DFT results

According to HSE06-D3(BJ)//r²SCAN+rVV10, the reaction O-H* + HfCl4 → O-HfCl3* + HCl at a full inhibitor layer of butanethiol (bound by BuSH + OH* → C4H9S* + H2O; 2.7 per nm²) on amorphous TiO2 with 4.1 OH per 100 Å² of surface (1.46 nm² surface unit cell) (remark: not checked against measurements; one patch of a glass that a learned potential made) has a reaction energy to the adsorbed products, relative to the separated reactants of -1.28 eV and a reaction energy from the separated reactants to the separated products of -0.74 eV. At the r²SCAN+rVV10//rev-vdW-DF2 level, CCHCHCHC* dissociation into CHCHCHC* and C* on the Al/Sc-terminated Al3Sc(111) surface (remark: not checked against measurements; an adsorbed atom has sunk below the surface) shows a reaction energy for separately adsorbed reactants and products of -0.47 eV. According to optB88-vdW//rev-vdW-DF2, the reaction BH2* → BH* + H* on Ru(10-15) (remark: not checked against measurements) has a reaction energy for separately adsorbed reactants and products of -0.17 eV. According to RPBE//rev-vdW-DF2, AlH3–N(CH3)3 bond cleavage in adsorbed AlH3(N(CH3)3), leaving AlH3* and N(CH3)3*, on the Al/Ni-terminated (110) surface of NiAl (remark: this method puts whole depositions too far uphill) has a reaction energy for separately adsorbed reactants and products of 0.38 eV. According to r²SCAN+rVV10//rev-vdW-DF2, MoO2I2_ads + Si(CH3)3_ads → MoO2I_ads + SiI(CH3)3_ads over Mo(110) (remark: this method puts whole depositions too far uphill; a bond is so stretched that an adsorbate may be little more than its pieces) has a reaction energy for separately adsorbed reactants and products of 1.73 eV. According to optB88-vdW//rev-vdW-DF2, CH3NH* dissociation to CH2NH* + H* over Si-terminated TiSi(210) (lattice constants b < c < a) (remark: not checked against measurements) has a reaction energy for separately adsorbed reactants and products of 0.44 eV. At the rev-vdW-DF2 level, the O-transfer step from adsorbed WO2F2 to the W(110) surface, WO2F2* → WOF2* + O* (remark: this method puts whole depositions too far uphill) shows a reaction energy for separately adsorbed reactants and products of -0.53 eV. According to RPBE//rev-vdW-DF2, the reaction H2* + I* → HI* + H* on Si-terminated hexagonal MoSi2(10-11) (remark: not checked against measurements; the surface itself rearranges) has a reaction energy for separately adsorbed reactants and products of 0.76 eV. According to rev-vdW-DF2 on r²SCAN+rVV10 geometries, the reaction Si-CH3 + H2 → Si-H + CH4 of one molecule with one Si-CH3 bond in organosilicate glass (SiCOH) with CH3/Si = 1 (Si22C22O33H66 model) (at a typical Si–C linkage of 1.84 Å, target Si bonded to 3 O and 1 C, leaving C to 3 H and 1 Si, with Si–C–X angles of 110°, 111° and 113°) (remark: the same calculation in r2SCAN+rVV10 missed its lab check on reaction energies; the glass is a bond-switching model) has a reaction energy ΔE (from the isolated molecule and bare glass, byproduct released as gas, negative if favorable) of 0.00 eV. According to r²SCAN+rVV10//rev-vdW-DF2, the surface reaction CHNC(CH3)NC(ads) + O(ads) → CNC(CH3)NC(ads) + OH(ads) on Rh(111) (remark: not checked against measurements; the slab's lower magnetic state isn't used) has a reaction energy for separately adsorbed reactants and products of -0.10 eV. At the HSE06-D3(BJ)//r²SCAN+rVV10 with a CCSD(T) cluster correction level, the reaction O-SiH2I* + OH → O-SiH2(OH)* + I (ligand's substitution by a radical; following O-H* + SiH2I2 → O-SiH2I* + HI; the grafted Si is bonded to one O of the surface) on SiO2(101) surface (α-cristobalite) bearing 4.9 OH/nm² as single silanols (surface cell area 1.63 nm²) (remark: not checked against measurements) shows a reaction energy from separated reactants to separated products of -2.20 eV, a ΔE_rxn from the separated reactants to the adsorbed products, prior to desorption of -2.37 eV and an E_des (product) of 0.17 eV. At the r²SCAN+rVV10//rev-vdW-DF2 level, the elementary step AlCl3* → AlCl2* + Cl* at the Al/Co-terminated (110) surface of CoAl (remark: this method puts whole depositions too far uphill; the slab's lower magnetic state isn't used) shows a reaction energy for separately adsorbed reactants and products of -0.63 eV. According to HSE06-D3(BJ)//r²SCAN+rVV10, the reaction O-[C3H9Si]* + MoO2Cl2 → O-MoOCl2(O[C3H9Si])* at a full inhibitor layer of (dimethylamino)trimethylsilane (bound by SiMe3(NMe2) + H* → SiC3H9* + C2H7N; 2.5 per nm²), less one molecule per cell, on amorphous Si2N2O slab bearing NH2 (1.7 nm⁻²), OH (3.4 nm⁻²) and NH (3.4 nm⁻²) (1.18 nm² surface unit cell) (remark: not checked against measurements; its edge-sharing tetrahedra may be unusually reactive; one patch of a glass that a learned potential made; the slab has a lower form) has a reaction energy to the adsorbed products, relative to the separated reactants of -0.43 eV. According to rev-vdW-DF2//r²SCAN+rVV10, the reaction PCl3 → PCl* + Cl* + Cl* on unpassivated, adsorbate-free p(2x2) Si(100) with asymmetric surface dimers (1.18 nm² surface unit cell) (remark: not checked against measurements) has a reaction energy to the adsorbed products, relative to the separated reactants of -3.54 eV. According to RPBE//rev-vdW-DF2, the surface reaction SiH2F* → SiH2* + F* on the Si-terminated IrSi(011) surface (axes b < a < c) (remark: not checked against measurements) has a reaction energy for separately adsorbed reactants and products of -0.29 eV. At the r²SCAN+rVV10//rev-vdW-DF2 level, the reaction Ni(Me-amd)* + H* → Ni* + HMe-amd* on Ni/Si-terminated NiSi(111) (HMe-amd: N,N'-dimethylacetamidine, Me-amd: N,N'-dimethylacetamidinate) (remark: this method puts whole depositions too far uphill) shows a reaction energy for separately adsorbed reactants and products of 0.23 eV. At the optB88-vdW//r²SCAN+rVV10 level, the reaction [C2H3O2]* + Ru(tmm)(CO)3 → [C2H3O2]Ru(tmm)(CO)2* + CO (Ru(tmm)(CO)3 = tricarbonyl(trimethylenemethane)ruthenium) at a full inhibitor layer of acetic acid (bound by AcOH + OH* → C2H3O2* + H2O; 6.7 per nm²), less one molecule per cell, on amorphous HfO2 with 6.7 OH per 100 Å² of surface (1.19 nm² surface unit cell) (remark: not checked against measurements; one patch of a glass that a learned potential made) shows a reaction energy to the adsorbed products, relative to the separated reactants of 0.32 eV and a reaction energy from the separated reactants to the separated products of 0.57 eV. According to r²SCAN+rVV10//rev-vdW-DF2, SiI3CH3* → CH3* + SiI3* on Si-terminated PtSi(011) (b < a < c) (remark: not checked against measurements; a pose with a barely broken bond is lower) has a reaction energy for separately adsorbed reactants and products of -1.67 eV. According to rev-vdW-DF2, the reaction WI* → W* + I* on Si-terminated tetragonal WSi2(112) (remark: this method puts whole depositions too far uphill) has a reaction energy for separately adsorbed reactants and products of 1.00 eV. According to r²SCAN+rVV10, the reaction HfCl4 → HfCl3* + Cl* on clean Ir(111) surface (1.02 nm² surface unit cell) (remark: not checked against measurements) has a reaction energy to the adsorbed products, relative to the separated reactants of -1.88 eV. At the r²SCAN+rVV10//rev-vdW-DF2 level, the surface step cyclo[C(CH2CH3)CH2CH2CH2CH2]* → cyclo[C(CH2CH3)CH2CH2CH2CH]* + H* on the Ru/Si-terminated CsCl-type RuSi(110) surface (remark: not checked against measurements) shows a reaction energy for separately adsorbed reactants and products of -0.12 eV. According to RPBE//rev-vdW-DF2, the reaction B2* → 2 B* on Si-terminated MnP-type RhSi(011) (axes b < a < c) (remark: not checked against measurements) has a reaction energy for separately adsorbed reactants and products of 0.81 eV. According to rev-vdW-DF2//r²SCAN+rVV10, the reaction RuO4 → RuO3* + O* at a full inhibitor layer of thiophene (bound by thiophene → C4H3S* + ½ H2; 3.9 per nm²), less one molecule per cell, on TiN(100) (clean surface) (1.78 nm² surface unit cell) (remark: not checked against measurements; its electronic state is in doubt; other bonds change too) has a reaction energy to the adsorbed products, relative to the separated reactants of -5.59 eV. According to r²SCAN+rVV10, the reaction Si-O + NH3 → Si-NH2 + H-O of one molecule with one Si-O bond in H-free amorphous silicon oxycarbide with 9 at.% C (Si42C10O64 model) (for one 1.67 Å Si–O bond chosen for its low-energy transition state, attacked Si coordinated by 4 O, leaving O by 2 Si, Si–O–Si angle 158°) (remark: this method missed its lab check on reaction energies; the glass is a bond-switching model) has a ΔrE relative to the infinitely separated molecule and glass, negative if exoergic of -0.73 eV.